Computed values

GaInZnO₄ (R3m, rhombohedral), Si_O, ordered supercell, O site with 1 Zn + 3 In neighbours, charge state +4, Si relaxed off-site (interstitial–vacancy-like), free-carrier scattering excluded, 1×10²⁰ defects cm⁻³ | r2SCAN + T-matrix and Boltzmann transport (remark: this method missed its lab check on dopants that give free carriers; the defect's scattering is probably a little low; the real, disordered material conducts heat much less well; rough, as an atom is too loosely held to be harmonic) | average phonon-defect scattering rate at 0.5 THz: 0.55 ns⁻¹ | average phonon-defect scattering rate at 1 THz: 20 ns⁻¹ | average phonon-defect scattering rate at 1.5 THz: 140 ns⁻¹ | average phonon-defect scattering rate at 2 THz: 250 ns⁻¹ | average phonon-defect scattering rate at 3 THz: 140 ns⁻¹ | average phonon-defect scattering rate at 4 THz: 180 ns⁻¹